Relaxed structures from a DFT study of an O vacancy near the interface of orthorhombic HfO2(100) on amorphous SiO2

They can include metastable forms and reference structures, such as a clean host or a free molecule. Learned potentials proposed many of the starting structures, and made any amorphous part.

A reaction's end (H2Hf50O173Si37, charge +2), relaxed in r2SCAN:
262
Lattice="11.2608 0 0 0.0512 11.2991 0 0 0 25.829" pbc="T T T"
O 11.142 10.236 0.031
O 6.696 1.076 0.13
O 2.849 6.019 0.134
O 4.919 7.658 0.203
O 9.258 1.893 0.293
O 0.322 6.753 0.307
O 7.224 8.844 0.273
O 4.837 4.128 0.434
O 2.432 10.919 0.384
Hf 2.406 1.837 0.928
Hf 9.066 4.1 0.931
Hf 1.075 4.946 0.918
Hf 3.529 9.284 1.047
Hf 4.6 5.883 1.244
Hf 11.239 8.571 1.158
Hf 6.795 10.691 1.238
Hf 5.877 2.777 1.341
Hf 10.419 0.607 1.425
Hf 8.186 7.371 1.383
O 4.219 1.581 1.789
O 10.858 3.681 1.843
O 8.748 10.695 1.752
O 6.537 6.168 1.864
O 1.839 8.411 1.881
O 7.673 3.308 2.413
O 2.019 3.388 2.434
O 5.315 10.053 2.395
O 0.94 1.087 2.468
O 9.888 7.892 2.535
O 8.851 5.576 2.572
O 4.147 7.878 2.628
O 6.469 1.008 2.717
O 3.236 5.561 2.651
O 10.997 10.18 2.667
O 0.722 6.096 2.949
O 7.477 8.602 3.001
O 3.008 10.665 3.044
O 9.768 1.605 3.129
O 5.297 3.94 3.061
Hf 4.59 0.505 3.583
Hf 0.266 2.831 3.594
Hf 7.021 5.08 3.615
Hf 2.409 7.289 3.579
Hf 9.231 9.65 3.68
Hf 5.622 8.551 3.931
Hf 7.922 1.794 3.996
Hf 3.418 4.044 3.989
Hf 10.26 6.27 3.988
Hf 1.251 10.834 3.968
O 3.464 1.939 4.479
O 10.297 4.203 4.527
O 5.794 6.481 4.478
O 1.242 8.737 4.497
O 8.053 11.036 4.522
O 9.528 8.065 5.033
O 5.034 10.305 5.011
O 0.498 1.287 5.067
O 7.277 3.541 5.052
O 2.731 5.793 5.102
O 1.66 3.531 5.213
O 8.421 5.794 5.198
O 3.918 8.041 5.234
O 10.656 10.338 5.248
O 6.137 1.28 5.296
O 4.649 4.231 5.728
O 0.145 6.488 5.739
O 6.908 8.776 5.684
O 2.42 11.03 5.749
O 9.114 1.994 5.785
Hf 4.551 6.31 6.23
Hf 0.073 8.592 6.224
Hf 6.819 10.834 6.239
Hf 2.29 1.788 6.257
Hf 9.077 4.056 6.253
Hf 8.075 7.385 6.544
Hf 10.333 0.612 6.601
Hf 5.849 2.855 6.609
Hf 1.352 5.103 6.627
Hf 3.62 9.622 6.577
O 6.386 6.199 7.118
O 1.907 8.456 7.108
O 4.109 1.733 7.188
O 10.883 3.931 7.201
O 8.64 10.774 7.16
O 9.851 7.93 7.615
O 5.375 10.185 7.621
O 0.833 1.129 7.699
O 7.621 3.414 7.707
O 3.149 5.612 7.665
O 8.752 5.649 7.82
O 4.255 7.925 7.848
O 11.035 10.16 7.802
O 6.508 1.125 7.93
O 1.982 3.356 7.886
O 7.484 8.506 8.333
O 5.284 3.911 8.415
O 0.763 6.228 8.371
O 3.034 10.735 8.379
O 9.733 1.715 8.482
Hf 2.484 7.417 8.828
Hf 9.203 9.668 8.804
Hf 4.715 0.587 8.886
Hf 0.176 2.839 8.926
Hf 6.929 5.202 8.875
Hf 10.144 6.404 9.14
Hf 3.462 4.002 9.219
Hf 1.207 10.833 9.201
Hf 7.854 1.937 9.291
Hf 5.669 8.626 9.262
O 5.637 6.527 9.709
O 1.246 8.77 9.668
O 3.501 1.896 9.923
O 10.384 4.358 9.888
O 8.259 11.213 9.966
O 2.733 5.775 10.174
O 9.531 8.12 10.197
O 5.107 10.385 10.205
O 10.643 10.312 10.294
O 0.517 1.245 10.386
O 7.272 3.706 10.387
O 8.382 5.936 10.385
O 1.657 3.479 10.494
O 6.131 1.429 10.568
O 3.836 8.109 10.579
O 4.566 4.229 11.046
O 11.264 6.588 11.02
O 6.913 8.877 10.956
O 9.064 2.221 11.182
O 2.333 10.873 11.151
Hf 4.426 6.315 11.442
Hf 0.083 8.651 11.389
Hf 9.708 0.36 11.508
Hf 2.283 1.605 11.486
Hf 9.017 4.276 11.496
Hf 1.235 5.166 11.495
Hf 6.611 10.891 11.624
Hf 8.173 7.547 11.835
Hf 5.953 3.025 12.06
O 6.344 6.265 12.159
Hf 3.321 9.428 12.295
O 10.915 4.007 12.448
O 1.706 8.324 12.36
O 8.331 10.904 12.544
O 2.638 5.918 12.758
O 9.81 8.357 12.817
O 3.603 1.191 12.922
O 10.86 10.589 12.916
O 8.818 5.815 12.976
O 6.158 1.252 13.102
O 5.114 10.375 13.053
H 0.949 0.604 13.195
O 7.549 3.783 13.178
O 4.55 7.567 13.221
O 1.96 3.369 13.254
H 1.43 1.078 13.53
O 7.22 8.197 13.537
O 4.694 3.516 13.556
Si 6.069 7.11 13.592
Si 4.839 0.548 13.775
Si 0.431 3.821 13.851
Si 10.212 9.484 13.958
Si 7.87 5.115 14.14
O 2.739 9.857 14.182
Si 3.318 3.537 14.334
O 0.705 5.354 14.331
Si 2.221 6.058 14.374
O 6.52 5.918 14.632
O 11.061 2.638 14.668
O 0.233 8.892 14.726
O 3.153 4.963 15.085
Si 1.795 8.983 15.147
O 9.079 9.703 15.085
O 2.291 7.426 15.151
O 4.782 0.703 15.392
O 2.916 2.403 15.415
O 8.805 4.959 15.443
O 0.355 0.342 15.909
Si 11.039 1.831 16.088
Si 4.117 1.856 16.367
O 9.449 7.403 16.353
O 9.482 1.707 16.463
O 5.064 3.176 16.528
Si 9.115 8.991 16.565
Si 9.407 5.826 16.707
O 1.724 9.556 16.675
O 0.595 2.744 17.141
O 10.826 5.126 17.067
Si 0.498 10.523 17.116
O 7.494 3.129 17.315
O 10.348 9.728 17.337
O 7.696 9.156 17.365
Si 8.714 2.218 17.791
Si 6.03 3.606 17.761
O 3.648 1.424 17.856
Si 11.112 3.861 18.063
O 8.592 5.605 18.059
O 6.062 5.178 18.167
O 0.723 0.103 18.449
O 8.164 0.939 18.583
O 9.775 3.12 18.631
Si 7.026 8.928 18.855
O 5.562 2.731 19.032
Si 7.319 5.837 18.999
O 5.415 9.049 19.142
Si 4.237 1.857 19.335
O 0.773 4.301 19.283
O 7.304 7.407 19.281
O 1.301 6.886 19.639
O 7.741 9.977 19.85
Si 8.429 0.103 19.937
O 0.597 9.37 19.931
Si 0.322 10.945 19.941
O 4.674 0.532 20.117
O 10.036 11.197 20.176
Si 1.2 5.427 20.336
O 3.293 2.683 20.378
O 7.49 5.084 20.413
O 3.075 8.724 20.434
Si 1.538 8.229 20.519
Si 4.683 8.782 20.587
O 2.658 5.127 20.933
O 1.049 0.449 21.086
O 7.915 0.981 21.163
O 5.106 4.365 21.177
O 5.199 7.424 21.311
Si 3.594 3.925 21.416
O 0.181 5.504 21.599
Si 4.694 0.176 21.704
Si 6.6 4.641 21.687
O 5.099 9.911 21.68
O 0.985 7.956 22.027
O 7.238 3.298 22.289
O 3.279 0.41 22.388
Si 7.226 1.699 22.394
Si 1.708 0.661 22.529
O 5.735 1.098 22.527
O 6.496 5.785 22.833
Si 0.415 6.616 22.763
Si 5.459 7.029 22.86
O 3.411 3.685 23.017
O 1.421 2.141 23.125
O 4.072 6.707 23.618
O 10.322 6.73 23.635
O 1.214 10.894 23.639
O 8.089 1.39 23.742
O 6.168 8.231 23.714
O 1.586 6.231 23.799
Si 2.539 2.851 24.099
Si 2.793 6.959 24.607
O 3.333 1.744 24.953
O 2.619 8.483 25.135
Si 7.897 1.911 25.231
Si 10.127 6.417 25.224
Si 5.86 8.688 25.209
Si 1.131 11.072 25.221
O 1.878 3.573 25.463
O 10.625 4.763 25.489
O 7.404 3.411 25.604
O 5.185 10.11 25.605
O 0.582 1.241 25.763
O 8.586 5.873 25.795
O 9.628 7.968 25.816

A reaction's end (H2Hf50O173Si37, charge +2), relaxed in r2SCAN:
262
Lattice="11.2608 0 0 0.0512 11.2991 0 0 0 25.829" pbc="T T T"
O 11.137 10.247 0.022
O 6.693 1.094 0.124
O 2.846 6.029 0.138
O 4.913 7.67 0.207
O 9.257 1.917 0.306
O 0.319 6.767 0.302
O 7.22 8.857 0.273
O 4.838 4.147 0.418
O 2.426 10.927 0.375
Hf 2.399 1.847 0.926
Hf 9.064 4.118 0.93
Hf 1.073 4.96 0.912
Hf 3.525 9.296 1.042
Hf 4.598 5.892 1.247
Hf 11.235 8.585 1.151
Hf 6.79 10.707 1.229
Hf 5.872 2.797 1.331
Hf 10.419 0.619 1.417
Hf 8.184 7.387 1.379
O 8.742 10.708 1.744
O 4.215 1.601 1.782
O 10.856 3.702 1.837
O 6.534 6.188 1.859
O 1.834 8.43 1.876
O 0.937 1.101 2.448
O 7.664 3.33 2.406
O 2.015 3.402 2.431
O 5.316 10.068 2.391
O 9.883 7.911 2.529
O 3.225 5.579 2.645
O 8.847 5.595 2.569
O 4.14 7.898 2.632
O 6.465 1.027 2.707
O 10.992 10.195 2.661
O 0.715 6.118 2.943
O 5.289 3.973 3.044
O 7.474 8.614 3.003
O 3.009 10.685 3.029
O 9.762 1.624 3.116
Hf 4.59 0.523 3.575
Hf 0.26 2.85 3.586
Hf 7.016 5.103 3.611
Hf 2.401 7.307 3.576
Hf 9.222 9.67 3.673
Hf 5.619 8.568 3.932
Hf 7.917 1.817 3.985
Hf 3.415 4.065 3.985
Hf 10.256 6.29 3.983
Hf 1.253 10.846 3.954
O 3.473 1.962 4.47
O 10.294 4.228 4.518
O 5.788 6.501 4.474
O 1.241 8.755 4.498
O 8.049 11.06 4.514
O 0.501 1.296 5.025
O 7.268 3.564 5.043
O 9.521 8.086 5.029
O 5.032 10.325 5.01
O 2.726 5.814 5.093
O 1.656 3.55 5.21
O 8.415 5.819 5.197
O 3.916 8.061 5.243
O 10.657 10.35 5.237
O 6.127 1.304 5.29
O 4.642 4.252 5.725
O 0.148 6.518 5.732
O 6.899 8.799 5.688
O 2.434 11.049 5.734
O 9.113 2.026 5.76
Hf 2.292 1.803 6.239
Hf 9.061 4.084 6.244
Hf 4.549 6.326 6.233
Hf 0.058 8.613 6.222
Hf 6.812 10.862 6.239
Hf 8.071 7.413 6.549
Hf 10.321 0.632 6.565
Hf 5.847 2.873 6.614
Hf 1.352 5.129 6.614
Hf 3.633 9.647 6.577
O 6.385 6.218 7.118
O 1.896 8.52 7.123
O 8.631 10.797 7.135
O 4.087 1.78 7.227
O 10.877 3.966 7.18
O 0.824 1.147 7.612
O 9.84 7.961 7.612
O 5.379 10.215 7.641
O 7.616 3.435 7.696
O 3.136 5.643 7.651
O 8.753 5.671 7.824
O 10.997 10.19 7.806
O 6.484 1.168 7.918
O 1.975 3.38 7.89
O 4.249 7.956 7.857
O 7.476 8.524 8.342
O 9.739 1.734 8.43
O 5.277 3.945 8.42
O 0.755 6.262 8.359
O 3.048 10.777 8.383
Hf 2.469 7.436 8.816
Hf 9.157 9.74 8.839
Hf 4.714 0.621 8.92
Hf 0.168 2.87 8.873
Hf 6.931 5.218 8.871
Hf 10.137 6.479 9.134
Hf 1.202 10.818 9.125
Hf 3.461 3.976 9.234
Hf 7.887 1.908 9.282
Hf 5.67 8.663 9.27
O 5.647 6.566 9.71
O 1.209 8.788 9.665
O 10.463 4.423 9.914
O 8.11 11.187 9.866
O 3.533 1.916 10.042
O 0.609 1.244 10.175
O 2.732 5.769 10.151
O 9.515 8.19 10.208
O 5.095 10.417 10.251
O 7.309 3.709 10.371
O 8.402 5.951 10.376
O 10.621 10.421 10.351
O 1.635 3.468 10.506
O 6.168 1.462 10.568
O 3.821 8.126 10.562
O 4.606 4.269 11.038
O 11.235 6.66 10.997
O 6.92 8.892 10.985
O 9.178 2.242 11.103
O 2.291 10.882 11.176
Hf 1.16 5.196 11.414
Hf 4.412 6.316 11.417
Hf 0.067 8.725 11.412
Hf 2.105 1.607 11.513
Hf 9.043 4.273 11.474
Hf 6.722 10.91 11.603
Hf 10.043 0.507 11.71
Hf 8.164 7.525 11.834
Hf 5.958 3.023 11.998
O 6.335 6.241 12.138
Hf 3.332 9.412 12.228
O 1.727 8.319 12.321
H 0.359 1.43 12.532
O 10.928 4.104 12.501
O 8.451 11.122 12.501
O 2.546 5.859 12.739
O 9.802 8.257 12.837
O 6 1.201 13.027
O 8.782 5.772 12.973
O 10.952 10.392 12.979
O 5.144 10.277 13.089
O 7.527 3.726 13.178
O 4.527 7.509 13.204
O 3.283 0.808 13.297
O 1.938 3.24 13.311
O 4.558 3.226 13.432
Si 6.052 7.063 13.579
O 7.205 8.149 13.551
H 2.702 0.167 13.816
Si 4.859 0.406 13.855
Si 0.435 3.772 13.885
Si 10.246 9.324 14.008
Si 7.848 5.065 14.137
O 2.685 9.825 14.181
Si 3.291 3.433 14.345
Si 2.254 5.975 14.381
O 0.775 5.234 14.51
O 6.479 5.85 14.607
O 10.989 2.619 14.694
O 0.239 8.685 14.785
O 3.287 4.907 15.004
O 2.38 7.357 15.143
O 9.103 9.625 15.101
Si 1.804 8.883 15.158
O 4.844 0.644 15.459
O 2.941 2.357 15.5
O 8.77 4.938 15.453
O 0.381 0.297 15.893
Si 11.034 1.778 16.09
Si 4.167 1.819 16.417
O 9.444 7.356 16.401
O 9.49 1.604 16.509
O 5.113 3.138 16.542
Si 9.131 8.947 16.599
Si 9.397 5.774 16.727
O 1.741 9.499 16.67
O 0.593 2.687 17.147
O 10.808 5.059 17.075
Si 0.526 10.484 17.11
O 7.529 3.102 17.325
O 10.375 9.693 17.344
O 7.716 9.144 17.398
Si 8.722 2.16 17.818
Si 6.069 3.583 17.778
O 3.704 1.383 17.902
Si 11.113 3.804 18.073
O 8.606 5.556 18.095
O 6.083 5.154 18.18
O 0.768 0.065 18.436
O 8.118 0.908 18.615
O 9.79 3.051 18.659
Si 7.045 8.905 18.886
Si 7.333 5.81 19.026
O 5.602 2.721 19.058
O 5.435 9.035 19.166
O 0.774 4.266 19.287
O 7.321 7.381 19.295
Si 4.286 1.838 19.375
O 1.286 6.861 19.633
O 0.605 9.354 19.938
O 7.769 9.939 19.893
Si 0.345 10.931 19.929
Si 8.44 0.075 19.959
O 10.058 11.201 20.137
O 4.739 0.523 20.161
Si 1.193 5.401 20.333
O 3.321 2.662 20.396
O 7.5 5.065 20.442
O 3.083 8.681 20.419
Si 1.541 8.202 20.513
Si 4.686 8.753 20.6
O 2.656 5.109 20.922
O 1.068 0.441 21.075
O 7.947 0.944 21.2
O 5.107 4.371 21.181
O 5.213 7.397 21.319
Si 3.599 3.92 21.421
O 0.182 5.482 21.604
Si 4.712 0.147 21.742
Si 6.599 4.621 21.708
O 5.075 9.875 21.709
O 0.995 7.934 22.022
O 7.217 3.264 22.297
O 3.288 0.413 22.395
Si 7.243 1.667 22.419
Si 1.716 0.663 22.522
O 5.767 1.035 22.583
Si 0.417 6.601 22.762
O 6.496 5.76 22.859
Si 5.465 7.011 22.873
O 3.414 3.692 23.023
O 1.426 2.146 23.111
O 4.071 6.705 23.623
O 10.322 6.734 23.628
O 1.213 10.899 23.629
O 6.175 8.216 23.722
O 8.124 1.389 23.759
O 1.586 6.222 23.803
Si 2.535 2.857 24.097
Si 2.79 6.961 24.608
O 3.328 1.749 24.951
O 2.615 8.488 25.128
Si 7.903 1.927 25.238
Si 10.123 6.43 25.219
Si 5.858 8.694 25.208
Si 1.126 11.082 25.212
O 1.873 3.581 25.458
O 10.621 4.777 25.483
O 7.405 3.427 25.596
O 5.183 10.119 25.594
O 0.576 1.251 25.748
O 8.582 5.889 25.791
O 9.625 7.982 25.807

A reaction's end (H2Hf50O173Si37, charge +2), relaxed in r2SCAN:
262
Lattice="11.2608 0 0 0.0512 11.2991 0 0 0 25.829" pbc="T T T"
O 11.145 10.23 0.033
O 6.697 1.067 0.128
O 2.848 6.014 0.143
O 4.919 7.651 0.203
O 9.259 1.885 0.292
O 0.319 6.747 0.313
O 7.222 8.837 0.27
O 4.838 4.121 0.435
O 2.434 10.914 0.389
Hf 2.406 1.831 0.929
Hf 9.067 4.093 0.93
Hf 1.073 4.939 0.92
Hf 3.529 9.278 1.051
Hf 4.6 5.877 1.246
Hf 11.238 8.566 1.16
Hf 6.795 10.683 1.238
Hf 5.877 2.769 1.34
Hf 10.419 0.6 1.425
Hf 8.185 7.365 1.383
O 4.219 1.573 1.79
O 10.858 3.671 1.842
O 8.749 10.686 1.751
O 6.537 6.161 1.865
O 1.837 8.405 1.885
O 7.673 3.3 2.412
O 2.018 3.38 2.435
O 5.314 10.046 2.396
O 0.94 1.077 2.47
O 9.886 7.884 2.535
O 8.852 5.567 2.569
O 4.146 7.87 2.627
O 6.47 0.998 2.716
O 3.239 5.553 2.655
O 10.994 10.173 2.672
O 0.722 6.086 2.949
O 7.476 8.598 2.999
O 3.007 10.655 3.048
O 9.768 1.596 3.129
O 5.298 3.93 3.061
Hf 4.589 0.497 3.585
Hf 0.266 2.82 3.594
Hf 7.022 5.071 3.613
Hf 2.408 7.281 3.58
Hf 9.23 9.641 3.683
Hf 5.62 8.545 3.93
Hf 7.921 1.785 3.995
Hf 3.418 4.033 3.989
Hf 10.259 6.26 3.986
Hf 1.25 10.823 3.971
O 3.462 1.929 4.479
O 10.295 4.192 4.524
O 5.794 6.473 4.475
O 1.238 8.725 4.5
O 8.055 11.028 4.524
O 9.527 8.055 5.03
O 5.033 10.297 5.011
O 0.494 1.276 5.068
O 7.277 3.53 5.051
O 2.729 5.783 5.103
O 1.659 3.521 5.212
O 8.42 5.784 5.193
O 3.915 8.033 5.23
O 6.136 1.27 5.294
O 10.659 10.324 5.262
O 4.65 4.222 5.727
O 0.143 6.477 5.738
O 6.907 8.769 5.681
O 2.417 11.021 5.75
O 9.112 1.981 5.785
Hf 9.074 4.044 6.248
Hf 4.554 6.3 6.223
Hf 0.07 8.577 6.232
Hf 6.821 10.825 6.241
Hf 2.284 1.777 6.258
Hf 8.075 7.379 6.539
Hf 10.327 0.599 6.609
Hf 5.849 2.843 6.609
Hf 1.352 5.092 6.623
Hf 3.615 9.615 6.575
O 6.385 6.193 7.116
O 1.907 8.444 7.107
O 4.107 1.723 7.183
O 10.882 3.924 7.196
O 8.641 10.753 7.162
O 9.849 7.914 7.608
O 5.37 10.176 7.618
O 0.83 1.116 7.701
O 7.619 3.403 7.708
O 3.151 5.601 7.665
O 8.745 5.635 7.806
O 4.258 7.913 7.839
O 11.023 10.152 7.839
O 6.505 1.115 7.928
O 1.978 3.348 7.885
O 7.488 8.5 8.328
O 5.281 3.902 8.413
O 0.766 6.216 8.369
O 3.024 10.728 8.381
O 9.73 1.703 8.478
Hf 2.498 7.397 8.818
Hf 9.195 9.663 8.828
Hf 4.708 0.581 8.882
Hf 0.17 2.827 8.922
Hf 6.928 5.192 8.872
Hf 10.139 6.364 9.115
Hf 3.461 3.994 9.215
Hf 5.672 8.618 9.25
Hf 1.202 10.826 9.22
Hf 7.853 1.927 9.295
O 5.634 6.518 9.7
O 1.268 8.757 9.662
O 3.491 1.894 9.91
O 10.34 4.323 9.859
O 8.253 11.208 9.948
O 2.733 5.767 10.181
O 9.553 8.081 10.173
O 5.101 10.371 10.195
O 0.515 1.238 10.386
O 7.26 3.704 10.391
O 8.376 5.936 10.382
O 10.657 10.279 10.377
O 1.652 3.475 10.497
O 6.115 1.428 10.562
O 3.838 8.099 10.573
O 6.925 8.873 10.934
O 4.562 4.225 11.047
O 11.266 6.524 11.022
O 9.04 2.215 11.185
O 2.354 10.877 11.163
Hf 0.108 8.547 11.346
Hf 4.445 6.316 11.437
Hf 9.713 0.37 11.549
Hf 2.288 1.602 11.486
Hf 9.012 4.279 11.491
Hf 1.278 5.139 11.534
Hf 6.603 10.897 11.602
Hf 8.196 7.577 11.834
Hf 5.951 3.032 12.066
O 6.36 6.295 12.154
Hf 3.338 9.419 12.296
O 10.908 3.977 12.434
O 1.71 8.32 12.373
O 8.305 10.874 12.519
O 2.691 5.929 12.763
O 9.827 8.532 12.764
O 3.655 1.257 12.898
O 8.842 5.854 12.973
O 5.109 10.403 13.04
O 6.191 1.27 13.109
O 10.773 10.892 13.123
O 1.966 3.399 13.242
O 7.554 3.822 13.17
O 4.569 7.606 13.21
H 0.988 0.682 13.27
O 7.241 8.228 13.527
H 1.579 1.059 13.553
O 4.71 3.571 13.571
Si 6.086 7.145 13.582
Si 4.862 0.576 13.766
Si 0.426 3.827 13.84
Si 10.2 9.618 13.972
Si 7.884 5.152 14.132
O 0.701 5.387 14.248
O 2.751 9.875 14.171
Si 3.324 3.564 14.334
Si 2.221 6.08 14.363
O 6.536 5.958 14.628
O 11.083 2.664 14.695
O 0.23 8.965 14.685
O 3.116 4.976 15.105
O 2.265 7.45 15.133
Si 1.786 9.013 15.126
O 9.061 9.723 15.111
O 4.79 0.723 15.383
O 2.921 2.415 15.399
O 8.812 4.981 15.437
O 0.373 0.356 15.934
Si 11.049 1.839 16.103
Si 4.12 1.874 16.358
O 9.473 7.415 16.354
O 9.487 1.715 16.464
O 5.057 3.201 16.523
Si 9.125 8.998 16.577
Si 9.415 5.839 16.707
O 1.729 9.556 16.665
O 10.829 5.124 17.061
Si 0.514 10.526 17.128
O 0.598 2.742 17.169
O 7.491 3.147 17.295
O 10.361 9.735 17.347
O 7.707 9.147 17.384
O 3.654 1.435 17.845
Si 8.705 2.23 17.782
Si 6.03 3.626 17.752
Si 11.105 3.866 18.071
O 8.597 5.627 18.058
O 6.068 5.196 18.163
O 0.763 0.083 18.468
O 8.137 0.956 18.571
O 9.761 3.133 18.63
Si 7.028 8.931 18.869
O 5.564 2.748 19.022
Si 7.325 5.847 19.003
O 5.414 9.048 19.142
Si 4.242 1.869 19.326
O 0.76 4.31 19.293
O 7.309 7.413 19.31
O 1.295 6.893 19.649
Si 8.418 0.123 19.925
O 7.732 9.995 19.856
Si 0.316 10.945 19.95
O 0.56 9.366 19.972
O 4.685 0.545 20.109
O 10.029 11.227 20.138
Si 1.195 5.433 20.344
O 3.293 2.69 20.368
O 7.492 5.077 20.408
O 3.062 8.745 20.42
Si 1.53 8.234 20.532
Si 4.67 8.789 20.582
O 2.654 5.129 20.937
O 1.028 0.451 21.102
O 7.92 1.004 21.156
O 5.104 4.369 21.175
O 5.172 7.429 21.31
Si 3.592 3.926 21.413
O 0.177 5.506 21.608
Si 4.694 0.185 21.695
Si 6.598 4.645 21.685
O 5.089 9.918 21.674
O 1.007 7.947 22.047
O 7.231 3.306 22.3
O 3.276 0.428 22.372
Si 7.226 1.706 22.393
Si 1.706 0.664 22.534
O 5.738 1.098 22.523
O 6.494 5.796 22.822
Si 0.419 6.611 22.774
Si 5.447 7.032 22.856
O 3.41 3.679 23.014
O 1.415 2.142 23.133
O 4.067 6.699 23.622
O 10.323 6.731 23.64
O 1.227 10.889 23.643
O 8.09 1.389 23.739
O 6.155 8.236 23.709
O 1.584 6.215 23.813
Si 2.54 2.849 24.101
Si 2.791 6.951 24.614
O 3.334 1.74 24.953
O 2.616 8.476 25.139
Si 7.898 1.905 25.23
Si 10.126 6.413 25.227
Si 5.856 8.684 25.208
Si 1.135 11.066 25.225
O 1.881 3.569 25.466
O 10.624 4.758 25.489
O 7.404 3.404 25.605
O 5.182 10.105 25.609
O 0.584 1.234 25.765
O 8.585 5.867 25.795
O 9.627 7.964 25.818
